First-principles data

When gaseous TiCl3(acac) (name: (acetylacetonato)trichlorotitanium) is calculated with ωB97X-D3(BJ), the smallest Cl–Ti–O bond angle is 87 °, the maximum Cl-Ti-O angle is 172 ° and the O–Ti–O valence angle is 82 °.